## RbVS3 (Cmc21)
r2SCAN+rVV10 results
mean Bader basin volume (Rb): 26.6 Å³
mean Bader basin volume (V): 8.9 Å³
mean Bader basin volume (S): 29.6 Å³

## C18H18N2 (P-1, #2)
r2SCAN+rVV10 results
mean Bader basin volume (C): 11.0 Å³
mean Bader basin volume (H): 6.2 Å³
mean Bader basin volume (N): 16.5 Å³

## Co8Rh2Pt (C2/m, #12)
r2SCAN results
mean Bader basin volume (Co): 10.6 Å³
mean Bader basin volume (Rh): 15.0 Å³
mean Bader basin volume (Pt): 17.5 Å³

## Ba2BiAlTe5 (Cmc21)
r2SCAN+rVV10 results
mean Bader basin volume (Ba): 28.5 Å³
mean Bader basin volume (Bi): 26.7 Å³
mean Bader basin volume (Al): 9.1 Å³
mean Bader basin volume (Te): 46.2 Å³

## Sm-type Y (R-3m, #166)
r2SCAN results
mean Bader basin volume (Y): 32.8 Å³

## La4SiPTe2 (P2/m, #10)
r2SCAN+rVV10 results
mean Bader basin volume (La): 23.9 Å³
mean Bader basin volume (Si): 36.6 Å³
mean Bader basin volume (P): 34.2 Å³
mean Bader basin volume (Te): 42.6 Å³

## Pd2AuGa (P4/mmm)
r2SCAN results
mean Bader basin volume (Pd): 15.7 Å³
mean Bader basin volume (Au): 17.8 Å³
mean Bader basin volume (Ga): 12.1 Å³

## SrNiZrS3 (Cmcm)
r2SCAN results
mean Bader basin volume (Sr): 17.8 Å³
mean Bader basin volume (Ni): 12.4 Å³
mean Bader basin volume (Zr): 12.7 Å³
mean Bader basin volume (S): 24.5 Å³

## Fr2In2(Te4O10)(TeO3)2 (P-1, #2)
r2SCAN results
mean Bader basin volume (Fr): 40.7 Å³
mean Bader basin volume (In): 11.6 Å³
mean Bader basin volume (Te): 19.6 Å³
mean Bader basin volume (O): 16.4 Å³

## U2Rh3Si5 (Ibam, #72)
r2SCAN results
mean Bader basin volume (U): 19.9 Å³
mean Bader basin volume (Rh): 18.6 Å³
mean Bader basin volume (Si): 14.0 Å³

## SrLaGa2 (P21/m, #11)
r2SCAN results
mean Bader basin volume (Sr): 23.1 Å³
mean Bader basin volume (La): 27.5 Å³
mean Bader basin volume (Ga): 34.0 Å³

## LaNi2Zn2 (I4/mmm, #139)
r2SCAN results
mean Bader basin volume (La): 21.1 Å³
mean Bader basin volume (Ni): 16.5 Å³
mean Bader basin volume (Zn): 15.3 Å³

## Sr8AuAs5 (I-4, #82)
r2SCAN+rVV10 results
mean Bader basin volume (Sr): 20.5 Å³
mean Bader basin volume (Au): 40.9 Å³
mean Bader basin volume (As): 43.0 Å³

## TlIn2CrCl6 (P21/c)
r2SCAN+U+rVV10 results
mean Bader basin volume (Tl): 31.6 Å³
mean Bader basin volume (In): 28.2 Å³
mean Bader basin volume (Cr): 9.2 Å³
mean Bader basin volume (Cl): 28.3 Å³

## MgCr4S8 (R-3m, #166)
r2SCAN results
mean Bader basin volume (Mg): 5.4 Å³
mean Bader basin volume (Cr): 9.4 Å³
mean Bader basin volume (S): 24.3 Å³

## K2ZnP2O7 (P42/mnm, #136)
r2SCAN results
mean Bader basin volume (K): 18.9 Å³
mean Bader basin volume (Zn): 10.8 Å³
mean Bader basin volume (P): 3.0 Å³
mean Bader basin volume (O): 16.7 Å³

## C18H15F3O2S2 (P-1, #2)
r2SCAN+rVV10 results
mean Bader basin volume (C): 9.9 Å³
mean Bader basin volume (H): 6.0 Å³
mean Bader basin volume (O): 16.1 Å³
mean Bader basin volume (S): 26.0 Å³
mean Bader basin volume (F): 15.0 Å³

## NiBi (Cmcm, #63)
r2SCAN results
mean Bader basin volume (Ni): 13.7 Å³
mean Bader basin volume (Bi): 23.7 Å³

## Ca2AgAu2 (P4/mbm, #127)
r2SCAN results
mean Bader basin volume (Ca): 13.9 Å³
mean Bader basin volume (Ag): 28.7 Å³
mean Bader basin volume (Au): 30.8 Å³

## C4H3Cl4O4Rb (P-1, #2)
r2SCAN+rVV10 results
mean Bader basin volume (Rb): 25.4 Å³
mean Bader basin volume (H): 3.8 Å³
mean Bader basin volume (C): 5.8 Å³
mean Bader basin volume (O): 16.3 Å³
mean Bader basin volume (Cl): 29.3 Å³

## wurtzite BeSe
r2SCAN results
mean Bader basin volume (Be): 2.3 Å³
mean Bader basin volume (Se): 32.1 Å³

## MnFeRuGa (Cm, #8)
r2SCAN results
mean Bader basin volume (Mn): 10.8 Å³
mean Bader basin volume (Fe): 11.9 Å³
mean Bader basin volume (Ru): 17.5 Å³
mean Bader basin volume (Ga): 12.5 Å³

## Ca3AuZn2 (P4/mmm, #123)
r2SCAN results
mean Bader basin volume (Ca): 14.8 Å³
mean Bader basin volume (Au): 34.8 Å³
mean Bader basin volume (Zn): 32.4 Å³

## NaHgAuSe2 (Pccm, #49)
r2SCAN+rVV10 results
mean Bader basin volume (Na): 9.4 Å³
mean Bader basin volume (Hg): 25.6 Å³
mean Bader basin volume (Au): 30.7 Å³
mean Bader basin volume (Se): 30.7 Å³